Br2K3N4Na in Cm | r2SCAN | mean Br-site bond distance (CN = 6) 3.165 Å
RbBaSrO6Br in R3m | r2SCAN (remark: doubtful: two programs disagree under PBEsol) | mean Br-site bond distance (CN = 6) 1.805 Å
Au3Br3Cs3KRb2 in Cm | r2SCAN | mean Br-site bond distance (CN = 6) 3.529 Å
AuBr4K5 in C2/m | r2SCAN | mean Br-site bond distance (CN = 6) 3.305 Å
BrCs5F4 in C2/m | HSE06 | mean Br-site bond distance (CN = 6) 3.593 Å
BaBrPtSr in P2_1/m | r2SCAN | mean Br-site bond distance (CN = 6) 3.454 Å